Compound, Symmetry, Case, Theory, Remark, Formation enthalpy [eV]
As3Ga2In4P3, P-4m2, "As_{In}^{0} defect (site 1 of 2), 24-atom supercell, elemental reference states", TM, doubtful: it includes the strain energy of another functional's geometry, 1.84